With HSE06 on r2SCAN geometries, we obtain for a Zn atom (bonded to 5 O at 1.97 to 2.13 Å) in amorphous InGaZnO4 quenched at 3 K/ps (pristine structure from quench run 4) (remark: such values missed their lab check; a learned potential made the glass; the sign means little, as η is near 1) a C_Q(⁶⁷Zn) of 14.0 MHz.